First-principles data

Calculations on F on O's site next to Zn on Sn's site in rutile SnO2 [P42/mnm] (charge 0, spin 1/2, about Cs symmetry, nucleus: O with 2 Sn at 2.14 to 2.16 Å and 1 Zn at 2.30 Å, with the most spin) with DFT-HSE06 yield a ¹⁷O HFC principal value Aii (lowest in magnitude) of 81.2 MHz, a ¹⁷O A-tensor eigenvalue of intermediate magnitude of 83.5 MHz, an oxygen-17 hyperfine interaction tensor eigenvalue farthest from zero of -318 MHz and a core contribution to the ¹⁷O Fermi contact term of 115 MHz.
Calculations on the coherent (111) twin boundary in AlSb [#216] (rotation twin) with HSE06 on r2SCAN geometries yield a −eΔφ across the fault, going toward the cation face (φ = electrostatic potential) of 0.004 eV.
Calculations on an In atom (bonded to 5 O; 3.21 Å from the defect) at an O vacancy holding two H (charge +2; as one H on metal and a hydroxyl; the missing O was bonded to 1 In and 2 Ga; nearest metals Ga at 1.8 Å, Ga at 2.0 Å, In at 2.6 Å, In at 3.3 Å and In at 3.3 Å) in non-crystalline In-Ga oxide of metal composition In:Ga = 2:1 with HSE06 on r2SCAN geometries (remark: such values missed their lab check, which had only other elements; a learned potential made the glass; includes a lasting rearrangement of the glass) yield a ¹¹⁵In NQCC (C_Q) of 158 MHz.
With PBEsol on r2SCAN geometries, we obtain for an N vacancy (1.1 Å into the electrode from the electrode's outer plane that the polarization points towards; nearest its centre are Ti at 2.0 Å, Ti at 2.0 Å and Ti at 2.0 Å) in a stack of orthorhombic Hf0.5Zr0.5O2 between TiN(111) electrodes with 5.6 more O per nm² (remark: atoms' shifts narrowly missed their lab check; one small model of the interface; the oxide has a head-to-head domain wall) an average initial-state Ti 2p BE shift due to the defect for 3 atoms 2.0 Å from its center of -0.32 eV, an average initial-state Ti 2p BE shift due to the defect for 3 atoms 2.2 Å from its center of -0.24 eV, a defect-induced initial-state O 1s core-level shift for one atom 2.9 Å from the defect center of 0.03 eV, a mean initial-state N 1s core-electron binding energy shift (ΔCEBE) induced by the defect on 6 atoms lying 3.0 Å from its centre, the lower in value of 2 classes at that radius of -0.04 eV, a defect-induced N 1s core-level binding energy shift (initial-state approximation, mean of 3 atoms at 3.0 Å from the defect centre, higher-valued of 2 groups there) of 0.07 eV and a defect-induced initial-state O 1s core-level shift for one atom 3.0 Å from the defect center of 0.08 eV.
Calculations on an excess nitrogen atom in a-Ta75Si25 (single cell, highest saddle of the easiest percolating path, local environment Ta(1.93), Ta(1.95), Ta(2.03), Ta(2.38) Å, no ZPE) with DFT-r2SCAN (remark: not checked against measurements; for H in metallic glasses such barriers are mostly above the measured ones; a learned potential made the glass) yield a per-atom permeation barrier relative to gaseous N2 of -0.20 eV and a diffusion activation energy ED of 2.66 eV.
With optB86b-vdW, we obtain for a bilayer of GaSe-type GaInS2 (S-Ga-In-S from the bottom) on ZrS2 in AbC BaaB stacking (sites lettered from the bottom, anions in capitals, strained to a common lattice) (remark: not checked against measurements) an energy relative to AbC AccA stacking of 10.97 meV per unit cell, an interlayer spacing d (between the facing atomic planes) of 3.064 Å, an out-of-plane potential difference (top minus bottom, in vacuum) of -416.8 mV, an in-plane rigid-layer mode frequency of 14.5 cm^-1 and an interlayer breathing mode of rigid layers of 32.7 cm^-1.
Calculations on the reaction Ge-H* + Si2Cl6 → Ge-Si(SiCl3)Cl2* + HCl (ligand exchange on a hydrogen-ended surface; SiCl3 = trichlorosilyl) on H-ended Ge(111), one H bonded to each top-layer Ge atom (A = 1.25 nm² per surface cell) with r2SCAN+rVV10 yield a ZPE(TS) − ZPE(adsorbed state) of -0.08 eV, a difference in zero-point energy between the transition state and the separated reactants of -0.07 eV, a ZPE(adsorbed state before reaction) − ZPE(separated reactants) of 0.01 eV and a change in the reaction energy on including ZPE, for separated reactants going to separated products of -0.04 eV.
With DLPNO-CCSD(T)/CBS//B3LYP-D4 plus ωB97M-V/SMD solvation, we obtain for aqueous cleavage of the Si-C bond of Si(OH)F2-CH2SiH3 (a cluster model of SiC or SiCO) by two HF molecules (explicit solvation by 3 extra waters, 1 molar etchant in preassociated form, associative channel) (remark: this method missed its lab check; the change with temperature is unreliable; B3LYP-D4 and ωB97M-V disagree, so the saddle may be misplaced) a lg(k/s⁻¹) per bond from Eyring theory at 80 °C and c(preassociated etchant) = 1 mol/L of -9.9.
Calculations on the reaction TiI4(g) + 6 SiH2Cl2(g) → TiSi2(s) + 4 SiHCl3(g) + 2 H2(g) + 4 HI(g) with CCSD(T) with measured sublimation enthalpies and rev-vdW-DF2's formation energy of the solid yield an enthalpy of reaction at 298 K of 1.61 eV.
With HISS, we obtain for an O vacancy near the interface of orthorhombic HfO2(100) on amorphous Al2O3 (4.6 Å into the orthorhombic HfO2 from interface 2, at a site bonded to 3 Hf, Fermi level at the VBM of orthorhombic HfO2, against O2 molecules) (remark: one site in one model; not checked against measurements) a formation energy (q = +2) of -1.95 eV, a formation energy (q = +1) of 2.26 eV, a formation energy (q = 0) of 7.03 eV, a formation energy (q = -1) of 13.28 eV and a formation energy (q = -2) of 19.19 eV.
With DD-RSH-CAM, we obtain for Mo on Al's site in Al8SbAs7 [F-43m] (an ordered alloy, on the 16e site with 3 As + 1 Sb neighbours at a mean 2.49 Å) an emission FWHM at room temperature for hole capture in charge state 0 of 0.27 eV.
With DFT-HSE06, we obtain for polar Pca2₁ HfO2 with cation-site fractions of 6.25% Y and 3.12% Mo (zero pressure, one Hf29Y2MoO64 SQS) an εr^S (static, mean) of 22.6, a clamped static relative permittivity along a (long axis) of 19.1, a static relative permittivity εr along the b axis at constant strain of 24.7 and an ε33^S (static, polar axis c) of 24.0.
Calculations on the recoil ejection of HfF from the surface of rearranged form of amorphous HfO2 with F, then modified (O replaced by 2 F: 1.7 per nm²) (single-trajectory MD, 16.27 eV recoil of the whole HfF group along the outward surface normal, 1 Hf-O and 6 Hf-F bonds to the surface, Hf 1.76 Å below the highest atom, 1.19 nm² cell, 0 K) with r2SCAN molecular dynamics (remark: may be off, as the trajectory didn't conserve energy well; a learned potential made the glass) yield a ΔPE at 143.41 fs of 9.16 eV, a ΔPE at 166.9 fs of 8.59 eV and a ΔPE at 193.82 fs of 9.24 eV.
Calculations on the reaction of aqueous HF with SiH(SiH3)2-H (a cluster model of silicon) that breaks the Si-H bond (no extra explicit H2O, [etchant] = 1 M, direct route, no adduct) with r2SCAN-D4/SMD//B3LYP-D4 (remark: this method missed its lab check) yield a ΔG of the reactant complex vs. separated reactants (25 °C) of 19.4 kJ mol⁻¹, a ΔG‡ vs. separated reactants (Si–F formation, Si–H cleavage, H transfer, 25 °C) of 157.4 kJ mol⁻¹ and a ΔG(separated reactants → product complex) at 25 °C of -64.2 kJ mol⁻¹.
With r2SCAN on HSE06 geometries, we obtain for gallium-site scandium neighboring a missing gallium atom in alpha-GaN (charge -1, spin 1, about Cs symmetry, nucleus: Ga with 4 N at 1.92 to 1.96 Å, 1.92 Å from the atom with the most spin, mean of 2 alike) a ⁶⁹Ga quadrupolar coupling constant CQ of 12.8 MHz and a site spin magnetisation (Voronoi-cell integration) of -0.007 electrons.
Calculations on a missing sulfur atom in sphalerite (ZnS) (total magnetic moment 1 μB for q = +1 and 0 μB for q = 0) with DD-r2SCAN (remark: one charge is never the lowest (negative U)) yield an ε(0/+) − Ev of 1.53 eV and an Ec − ε(0/+) of 2.41 eV.
With DFT-PBEsol, we obtain for the band of the Ni-C stretch of C bonded to Ni and O (one mode per cell) at the reacting site after the step Ni(CO)4 → Ni(CO)3* + CO* on pristine Rh(111) (in-plane cell area of 1.0 nm²) (remark: not checked against measurements; the product may have lower forms) an IR band intensity per simulation cell (electric field along the surface normal) of 12 km/mol.
Calculations on dissociation of adsorbed Co(CH3N(CH3)CH2CHN(CH3)CH3)Cl2 into adsorbed CoCl2 and adsorbed CH3N(CH3)CH2CHN(CH3)CH3 on Co(0001) with r2SCAN+rVV10//rev-vdW-DF2 (remark: this method puts whole depositions too far uphill) yield an energy change of the surface reaction, each species adsorbed on its own of -0.49 eV.
Calculations on the breaking of the Si-O bond in a cluster model of SiO2, Si(OSiH3)F2-OSiH3, on reaction with OH⁻ in the aqueous phase (6 additional explicit H₂O, etchant at 1 mol L⁻¹, associative reaction path) with ωB97M-V/SMD//B3LYP-D4 (remark: this method missed its lab check; in ωB97M-V/SMD it lies below a neighboring minimum, so is no barrier from that side) yield a G(TS5, Si–O cleavage) − G(separated reactants) at 25 °C of 0.4 kJ mol⁻¹.
Calculations on an O atom (bonded to 1 In and 2 Ga; 2.94 Å from the defect) at an O vacancy holding one H (charge -1; as H on metal; the missing O was bonded to 1 In and 2 Ga; nearest metals Ga at 1.7 Å, In at 2.0 Å, Ga at 3.0 Å, Ga at 3.5 Å and Ga at 3.5 Å) in non-crystalline In-Ga oxide of metal composition In:Ga = 1:1 with LAK on r2SCAN geometries (remark: such values missed their lab check; a learned potential made the glass; it may ionize in a larger cell; metals trap two of the electrons, and in HSE06 such forms are almost never as stable as charge +1; includes a lasting rearrangement of the glass) yield a NQCC C_Q for ¹⁷O of -2.15 MHz.
Calculations on a Cl atom (bonded to W, and to 2 Mo of the surface) of intact adsorbed WCl5 on Mo(110), with half a layer of O in threefold hollows (2×1) (coverage 0.89 per nm²) with r2SCAN ΔSCF on r2SCAN+rVV10 geometries (remark: its lab check passed, but had no case like this; partly dissociated, with a bond stretched by over 18%; at best metastable, as a reacted form is lower; may include a change of magnetic state) yield a Cl 2p3/2 BE (vs. EF, one-point calibration to experiment) of 198.67 eV.
Calculations on an N atom (in NH2; bonded to 2 H, and to In of the surface) of the adsorbed product of the step NH3 → NH2* + H* (NH3 dissociates at a bond to H) on bare, unpassivated (110) InAs (at a coverage of 0.64/nm²) with PBEsol ΔSCF on r2SCAN+rVV10 geometries (remark: not checked against measurements; the product may have lower forms) yield a N 1s BE shift from N with 3 bonded H neighbors in NH3 vapor of -3.99 eV.
With harmonic transition-state theory on RPBE//rev-vdW-DF2, we obtain for SiH3CH3(ads) → CH3(ads) + SiH3(ads) on Pt(111) (remark: it probably has a faster way to split; only an estimate, as no saddle converged; a reactant or product has no intact minimum) a log10 of the reverse reaction rate per site in s⁻¹ at unit coverages and 300 °C of 6.8.
Calculations on aluminum impurity atoms dissolved in Pd2Si [#189] (rich limits from the elemental reference phases or the onset of spontaneous vacancy formation, neglecting secondary compound phases) with optB86b-vdW on r2SCAN geometries (remark: not checked against measurements; this route is in doubt) yield an activation energy for interstitial diffusion at equilibrium under Pd-rich conditions, referenced to the most stable site of 5.15 eV and an activation energy for interstitial diffusion at equilibrium under Si-rich conditions, referenced to the most stable site of 3.32 eV.
Calculations on an N vacancy plus H close to the interface between SiO2 and a polar face of GaN (1.3 Å from the SiO2/Ga-face GaN(0001) interface (interface 1), on the GaN side) with DFT-HSE06 (remark: one site in one model; includes a wider rearrangement of the stack; its depth differs with its charge; this method missed its lab check) yield a (+2/0) charge transition level above the VBM of GaN of 2.02 eV.
With HISS, we obtain for a-In-Ti-O (In:Ti = 5:1) containing an H_i defect (model 5 (155 atoms/cell)) (remark: a learned potential made the glass; the activation energy is too high, to judge by measurements on In-Ga-Zn oxides) a minimax barrier for long-range diffusion starting at the lowest-energy site, charge state +1 of 1.37 eV.
With DFT-r2SCAN, we obtain for an O atom (bonded to 4 In; 2.81 Å from the defect) at interstitial H (charge +1; as a hydroxyl; nearest metals Ga at 2.4 Å, In at 2.6 Å, In at 2.7 Å, In at 2.8 Å and In at 3.1 Å) in amorphous In-Ga oxide (In:Ga = 3:1) (remark: not checked against measurements; a learned potential made the glass; without the cell's charged background, about 0.2 eV higher per unit of positive charge; with the core hole its sign may differ) an O 1s binding energy shift in the initial-state approximation, relative to the O mean in the pristine film of -0.12 eV and a change in the atom's initial-state O 1s binding energy on introducing the defect of 0.02 eV.
With optB88-vdW//rev-vdW-DF2, we obtain for the reaction Al(N(CH3)2)2(dmap)* → Al(N(CH3)2)(dmap)* + N(CH3)2* on Al-terminated Ni2Al3(10-11) (dmap: 1-dimethylamino-2-propoxide) (remark: the same calculation in rev-vdW-DF2 missed its lab check; the barrier may be far too high, as the path may not begin at the reactant's lowest pose) a forward barrier Ea,fwd, referenced to the adsorbed reactant of 1.11 eV and a transition-state energy relative to the gas-phase reactant of -2.07 eV.
With DFT-PBEsol, we obtain for the band of the antisymmetric C-H stretch of CH2 bonded to C and N (the lower in wavenumber of 2 such; one mode per cell) at the reacting site before the step (O)2Hf(NEtMe)2* + H2O → (O)2Hf(NEtMe)(OH)* + HNEtMe (earlier: Hf(NEtMe)4 binds at O-H and loses NEtMe as HNEtMe, then the grafted group loses NEtMe as HNEtMe to another O-H) on amorphous SiO2 with 4.1 OH per nm² (1.5 nm² cell) (remark: not checked against measurements; one small patch, and a learned potential made the glass) an IR band intensity per simulation cell (electric field along the surface normal) of 0.9 km/mol.
With RPBE, we obtain for a Ge dangling bond (backed by three O) near the interface of GeO2 on Ge(001) (3.7 Å into the amorphous GeO2 from interface 2, total charge 0, reaction: Ge• + H2O → Ge-OH + H) (remark: one path at one site in one model; the released atom ends up bonded, not free; not checked against measurements) a transition-state energy, ETS, with the bare neutral dangling bond and H2O in the gas phase as the energy zero of 2.11 eV and an energy of the reaction-path end point relative to the neutral dangling bond and H2O at infinite separation of 0.55 eV.
Calculations on an In atom (bonded to 6 O; 3.99 Å from the defect) at an O vacancy with one H 3.3 Å away (charge -1; as H on metal; the missing O was bonded to 2 In and 2 Zn; the metals nearest to the vacant site are In at 1.6 Å, Zn at 1.8 Å, Zn at 2.0 Å, Zn at 2.3 Å and Zn at 3.6 Å) in amorphous In-Ga-Zn oxide (In:Ga:Zn = 5:1:6) with HSE06 on r2SCAN geometries (remark: such values missed their lab check, which had only other elements; a learned potential made the glass; it may ionize in a larger cell; metals trap two of the electrons, and in HSE06 such forms are almost never as stable as charge +1) yield a ¹¹⁵In NQCC (C_Q) of 236 MHz.
Calculations on a short-circuited Cu(001)/PbZr0.5Ti0.5O3(001)/Cu(001) capacitor with a tetragonal P4mm film (16 cation planes thick, ending in (Zr,Ti)O2 below and PbO above, ordered alloy, fcc Cu strained to fit the film, single domain) with RPBE on r2SCAN+rVV10 geometries (remark: not checked against measurements; an interface reacted) yield an energy difference between polarization states (up minus down) of -1.05 J/m^2.